A (10-11)-oriented surface of NiCu [#166] (8.5 Å thin film) was studied in r2SCAN, where its E_surf equals 2.02 J/m^2.
O on the P site in Al5P2Sb3 [#119] (1 of 10 replaced) was studied in PBEsol (remark: doubtful: the result may have an error that comes from the set-up or the analysis), where its maximum atom-resolved spin moment equals 0.112 μB.
Within LDA, a (100)-oriented surface of V5Cr [#65] (6.2 Å thin film) (remark: doubtful: it includes the strain energy of another functional's geometry) is found to have an E_surf of 3.12 J/m^2.
Sc4Sb3AsO12 [R3m] was studied in HSE06 (remark: doubtful), where its directional harmonic mean hole mass ⟨1/mh*⟩⁻¹ equals 2.437 m₀.
Ga on the Al site (6-fold site) in Pt2Al3 [#164] (1 of 27 replaced) was studied in SCAN, where its density of states within about 0.4 eV of the Fermi energy equals 0.181 states/eV per atom.
Rb2KCoH6 [Fm-3m] was studied in PBEsol, where its isotropic shear modulus μ (Hill approximation) equals 17.24 GPa, its modulus of elasticity (Hill average) equals 42.51 GPa, its elastic modulus C11 equals 48.99 GPa, its elastic modulus C12 equals 15.31 GPa and its elastic modulus C44 equals 17.50 GPa.
Within HSE06, Cu4Al4S4Te3Se [#6] is found to have an average distance between Te and its 4 nearest neighbours of 2.611 Å and an average distance between Se and its 4 nearest neighbours of 2.370 Å.
Within WC, the (100) surface of CaBi2F8 [I4/mmm] (8.4 Å film) is found to have an E_vac − E_CBM of 3.74 eV.
Within PET-OMat-S (machine-learned potential), As on the Ge site (9-fold site) in NiCo2Ge2 [#51] (1 of 12 replaced) is found to have a substitutional energy of 0.20 eV.
The (10-10) surface of MnCoGe [P-62m] (21.0 Å film) was studied in MACE-MPA-0 (machine-learned potential), where its E_surf equals 1.73 J/m^2.
KTl2TaSe4 [#121] was studied in TPSS, where its E_f equals -0.78 eV/atom.
Co on the Mn site in ZrTi3Mn2 [#123] (x_Co = 12.5%) was studied in HSE06, where its density of states within about 0.4 eV of the Fermi energy equals 0.550 states/eV per atom.
Within rMS-RPBEl, a neutral vacancy on the O sublattice in BaFeO6I [#149] (supercell size: 27 atoms) (remark: not the ground state) is found to have a total spin moment per cell of 7 μB and a maximum atom-resolved spin moment of 3.980 μB.
Within TM, W on the Ta site in TaIrSi [#62] (1 of 8 replaced) is found to have a density of states within about 0.4 eV of the Fermi energy of 0.355 states/eV per atom.
Within r2SCAN, a neutral Au vacancy in NaAuGe [Imm2] (24-atom cell) is found to have a density of states within about 0.4 eV of the Fermi energy of 0.275 states/eV per atom.
The neutral Se self-interstitial in Y5SiSe5 [#2] (33 atoms per supercell, pure elements as reference) was studied in MACE-MPA-0 (machine-learned potential), where its E_f equals -0.01 eV.